compound, symmetry, system, theory, remark, result
orthorhombic hafnium carbodiimide, Pbcn, conduction-band electrons, HSE06 + SOC, -, maximum S²σ/τ at 900 K 34 ×10¹⁰ W/(m K² s)
monoclinic CuHgInTe₃, Cm, -, r2SCAN+rVV10, -, absolute value of the nuclear quadrupole coupling constant of mercury 76.8 MHz; maximum mercury nuclear quadrupole resonance (NQR) frequency 40.9 MHz
ceria (CeO2), Fm-3m, "Zr on Ce's site, in the growth that favours it most", r2SCAN with HSE06 band edges, -, formation energy E_f of the defect with charge +3 for a Fermi level at the top of the valence band -2.19 eV; formation energy E_f of the defect with charge +2 for a Fermi level at the top of the valence band -1.52 eV; formation energy E_f of the defect with charge +1 for a Fermi level at the top of the valence band 0.09 eV; formation energy E_f of the defect with charge 0 for a Fermi level at the top of the valence band 0.61 eV
orthorhombic MnCuGaAl, Pmmm, -, r2SCAN + SOC, -, m_orb(Mn) for M ∥ c 0.015 μB; m_orb(Ga) for M ∥ c -0.003 μB; m_orb(Al) for M ∥ c -0.001 μB; Mn orbital moment for magnetization along the b axis 0.015 μB; Ga orbital moment for magnetization along the b axis -0.001 μB; Al orbital moment for magnetization along the b axis -0.002 μB
tetragonal MoMnGa, I4mm, -, r²SCAN, -, Weiss temperature 587 K
KAuS, Cmcm, 197Au Mössbauer spectrum, r2SCAN+rVV10, -, Au quadrupole splitting -5.74 mm/s; zz component of the Au electric-field-gradient tensor in its principal axis system -54.1 ×10²¹ V/m²; Au quadrupolar asymmetry parameter η_Q 0.06
TaSi₂(101̄0) (P6₄22)/BiInO₃(100) (Pna2₁) interface, -, -, r2SCAN+rVV10 with HSE06 band edges, this method failed a lab check: a barrier's change between two metals on one substrate, Schottky barrier to the conduction band 1.05 eV
LaAu3(CN)6·3H2O, P63/mcm, -, r2SCAN+rVV10, -, absolute value of the nuclear quadrupole coupling constant of gold 1082 MHz; maximum gold nuclear quadrupole resonance (NQR) frequency 543 MHz; zz component of the C electric-field-gradient tensor in its principal axis system -6.21 ×10²¹ V/m²